CCSD(T)//PBE0-D3(BJ) predicts that the gas-phase reaction Rh(EtCp)(chd) → Rh(EtCp) + chd (chd: 1,3-cyclohexadiene) (remark: not checked against measurements) has a ΔH_rxn at 298 K of 363.5 kJ mol⁻¹.

r2SCAN-D4//PBE0-D3(BJ) gives the gas-phase reaction HfCpEt3 → HfCpHEt2 + C2H4 (remark: not checked against measurements) a heat of reaction at 298 K (ΔH, negative if exothermic) of 117.6 kJ mol⁻¹.

PBE0-D3(BJ)//ωB97X-D3(BJ) gives the gas-phase formation of WHCl4 and SiCl(CH3)3 from WCl5 and SiH(CH3)3 via ligand exchange (remark: not checked against measurements; strong spin-orbit coupling is left out) a heat of reaction ΔH at 298 K of -29.6 kJ mol⁻¹.

CCSD(T)//PBE0-D3(BJ) gives the gas-phase reaction SiH2Me2 + HF → SiHMe2F + H2 a heat of reaction at 298 K (ΔH, negative if exothermic) of -133.5 kJ mol⁻¹.

PBE0-D3(BJ) gives the gas-phase reaction CH2CHCHCHCCH → CH2CHCCCCH + H2 (remark: not checked against measurements) a ΔH_rxn at 298 K of 187.4 kJ mol⁻¹ and a reaction entropy change, ΔSr, at 298 K and 1 bar of 126 J/(mol K).

PW6B95-D3(BJ)//ωB97X-D3(BJ) predicts that the gas-phase abstraction Ru(cymene)(chd) + OH → Ru(cyclo[C(CH(CH3)2)CHCHC(CH2)CHCH])(chd) + H2O (chd: 1,3-cyclohexadiene, cymene: p-cymene) (remark: the same calculation in ωB97M-V missed its lab check on transition metals' reaction enthalpies) has a heat of reaction ΔH at 298 K of -113.6 kJ mol⁻¹.

CCSD(T)//PBE0-D3(BJ) predicts that the gas-phase reaction CH3C(CH2)NC(CH3)NCCH2 → CH3C(CH2)NCCH3 + CH2CN (remark: not checked against measurements) has a ΔH_rxn at 298 K of 228.3 kJ mol⁻¹.

PW6B95-D3(BJ)//ωB97X-D3(BJ) gives the gas-phase oxidative addition NbCp(CO)3 + SiH4 → NbH(SiH3)Cp(CO)3 (remark: the same calculation in ωB97M-V missed its lab check on transition metals' reaction enthalpies) a heat of reaction ΔH at 298 K of -104.1 kJ mol⁻¹.